Simulation summary

Formula, Space group, System, Method, Remark, Result
trigonal Mg5CaAs4, P-3m1, "(11-20) surface, 6.4 Å thick", SG4, -, VBM depth below vacuum 4.4 eV
ScMoO2, R-3m, "(10-10) surface, 8.7 Å film", r2SCAN, "doubtful: the cells may differ in a second way, such as a distortion that only some of them made, so their differences needn't come from the stated change", surface formation energy 0.8 J m⁻²
trigonal GaMg2, P31c, "indium dopant on a gallium site (site 1 of 2), 1-in-18 replacement", PET-OMat-S (machine-learned potential), doubtful, energy of substitution 0.3 eV
triclinic AgH2SO5, P-1, "neutral vacancy on the hydrogen sublattice (site 1 of 2), 36-site supercell", r2SCAN, -, total magnetic moment per cell 1 Bohr magnetons; largest local spin magnetic moment μ_spin 0.503 Bohr magnetons
Sr5Nb2V2O15, P3m1, -, PBEsol, doubtful, orientationally averaged effective hole mass (harmonic average) 1.487 mₑ
cubic InPtZr, F-43m, "(110) surface, 4.5 Å thick", PET-OMat-S (machine-learned potential), -, surface formation energy 1.3 J m⁻²
rhombohedral ordered Hf0.25Zr0.25Ti0.5N, R-3m, "tantalum dopant on a hafnium site, 1-in-4 replacement", r2SCAN, -, lattice parameter along the a axis 3.116 Å; unit-cell edge length c 30.32 Å; average distance from the dopant site to its 6 nearest neighbors 2.205 Å; lattice volume change on a per-atom basis -0.670 %
tetragonal ZrTiCrN3, I4mm, -, HISS, -, largest local spin magnetic moment μ_spin 2.859 Bohr magnetons